First-principles data

| Crystal | Symmetry | Theory | Remark | Formation enthalpy [eV per atom] |
|---|---|---|---|---|
| Rb2MnC2O6 | Fdd2, No. 43 | PBE+U | - | -2.07 |
| Lu2MnGeTe5 | P3m1, No. 156 | LDA | doubtful: it includes the strain energy of another functional's geometry | -0.59 |
| TiNbCo4 | R-3m, No. 166 | r2SCAN | - | -0.08 |
| Sr2GdAu8Sn3 | Pnnm | PBE+U | - | -0.54 |
| Sr2Ca2Fe4Ge3 | Cmcm | PBE | - | -0.17 |
| L10 NiFe | P4/mmm | PBE | - | -0.07 |
| PtNi3GeSi3 | Pm, No. 6 | PBE | - | -0.47 |
| Sr2TiPbO6 | P4/mmm | r2SCAN | - | -2.60 |
| Pb2SnTiS6 | Pmm2, No. 25 | SevenNet-0 (machine-learned potential) | - | -0.63 |
| Sr2ZrPbO6 | P4mm | PBEsol | - | -2.49 |
| Ba2In2O5 | Ima2, No. 46 | PBE | - | -2.14 |
| Pt3RhAl4 | R3, No. 146 | TPSS | - | -0.99 |
| Li7VO6 | R3 | PBE | doubtful: it includes the strain energy of another functional's geometry | -1.97 |
| Na2HgGeO4 | Pmm2, No. 25 | PBE | - | -1.06 |
| DyNi5Sn | P63/mmc, No. 194 | PBE | - | -0.37 |
| CaZrPd4Bi2 | R-3m, No. 166 | LDA | doubtful: it includes the strain energy of another functional's geometry | -0.62 |